DFT results

Formula & Space group & Functional & Remark & B/G ratio & Longitudinal speed of sound [km/s] & v$_{t}$ [km/s] & Mean sound speed [km/s] & Debye temperature [K] & Minimum lattice thermal conductivity κ$_{min}$ [W/m-K] \\
\hline
CrPt2Al4 & R-3m & r²SCAN & metallic, and in good metals electrons carry most of the heat & 1.75 & 5.70 & 3.24 & 3.60 & 432 & 1.1 \\